Computed values

1. Li3TiPt4 in I4/mmm: r²SCAN Drude plasma frequency 5.42 eV, root-mean-square Fermi velocity 8.06 ×10⁵ m/s, product of resistivity and mean free path 14.1 ×10⁻¹⁶ Ω m², minimum plasma frequency 5.12 eV, maximum plasma frequency 5.97 eV, ρ × λ (best axis) 11.8 ×10⁻¹⁶ Ω m²
2. Sr2CuAuP2 in P-6m2: r²SCAN Drude plasma frequency 1.13 eV, root-mean-square Fermi velocity 3.14 ×10⁵ m/s, product of resistivity and mean free path 143 ×10⁻¹⁶ Ω m², minimum plasma frequency 0.38 eV, maximum plasma frequency 1.36 eV, ρ × λ (best axis) 103 ×10⁻¹⁶ Ω m²
3. LaPd$_{7}$ in Fm$\bar{3}$m: r²SCAN Drude plasma frequency 3.51 eV, root-mean-square Fermi velocity 3.00 ×10⁵ m/s, product of resistivity and mean free path 14.4 ×10⁻¹⁶ Ω m²
4. SrMg7Al5 in Imm2: r²SCAN Drude plasma frequency 4.94 eV, root-mean-square Fermi velocity 7.24 ×10⁵ m/s, product of resistivity and mean free path 15.5 ×10⁻¹⁶ Ω m², minimum plasma frequency 4.14 eV, maximum plasma frequency 5.78 eV, ρ × λ (best axis) 12.1 ×10⁻¹⁶ Ω m²
5. Zn$_{3}$Al$_{12}$Ge in P4/mmm: r²SCAN Drude plasma frequency 9.95 eV, root-mean-square Fermi velocity 13.3 ×10⁵ m/s, product of resistivity and mean free path 7.03 ×10⁻¹⁶ Ω m², minimum plasma frequency 9.70 eV, maximum plasma frequency 10.08 eV, ρ × λ (best axis) 6.82 ×10⁻¹⁶ Ω m²
6. Zr$_{2}$IrSi in P2$_{1}$/m: r²SCAN Drude plasma frequency 3.75 eV, root-mean-square Fermi velocity 3.41 ×10⁵ m/s, product of resistivity and mean free path 13.6 ×10⁻¹⁶ Ω m², minimum plasma frequency 2.77 eV, maximum plasma frequency 4.32 eV, ρ × λ (best axis) 10.4 ×10⁻¹⁶ Ω m²
7. Sc3P in Pnma: r²SCAN Drude plasma frequency 1.13 eV, root-mean-square Fermi velocity 1.47 ×10⁵ m/s, product of resistivity and mean free path 60.3 ×10⁻¹⁶ Ω m², minimum plasma frequency 0.97 eV, maximum plasma frequency 1.33 eV, ρ × λ (best axis) 43.5 ×10⁻¹⁶ Ω m²
8. Ba2CaCu2MoO8 in P4/mmm: r²SCAN+U Drude plasma frequency 2.16 eV, root-mean-square Fermi velocity 4.70 ×10⁵ m/s, product of resistivity and mean free path 52.7 ×10⁻¹⁶ Ω m², minimum plasma frequency 0.02 eV, maximum plasma frequency 2.65 eV, ρ × λ (best axis) 35.1 ×10⁻¹⁶ Ω m²
9. Pd$_{2}$HfGe in Cmcm: r²SCAN Drude plasma frequency 4.23 eV, root-mean-square Fermi velocity 4.52 ×10⁵ m/s, product of resistivity and mean free path 13.2 ×10⁻¹⁶ Ω m², minimum plasma frequency 3.24 eV, maximum plasma frequency 5.24 eV, ρ × λ (best axis) 9.09 ×10⁻¹⁶ Ω m²
10. Zr3CrMn8 in P1: r²SCAN Drude plasma frequency 1.51 eV, root-mean-square Fermi velocity 1.49 ×10⁵ m/s, product of resistivity and mean free path 34.8 ×10⁻¹⁶ Ω m², minimum plasma frequency 1.19 eV, maximum plasma frequency 1.73 eV, ρ × λ (best axis) 27.7 ×10⁻¹⁶ Ω m²
11. Zr$_{2}$Rh$_{3}$Zn$_{2}$ in C2/m: r²SCAN Drude plasma frequency 3.83 eV, root-mean-square Fermi velocity 4.82 ×10⁵ m/s, product of resistivity and mean free path 17.4 ×10⁻¹⁶ Ω m², minimum plasma frequency 3.71 eV, maximum plasma frequency 3.95 eV, ρ × λ (best axis) 16.3 ×10⁻¹⁶ Ω m²
12. La$_{2}$RhIrB$_{2}$N$_{2}$ in P$\bar{4}$m2: r²SCAN Drude plasma frequency 3.68 eV, root-mean-square Fermi velocity 6.28 ×10⁵ m/s, product of resistivity and mean free path 24.1 ×10⁻¹⁶ Ω m², minimum plasma frequency 3.49 eV, maximum plasma frequency 3.77 eV, ρ × λ (best axis) 22.8 ×10⁻¹⁶ Ω m²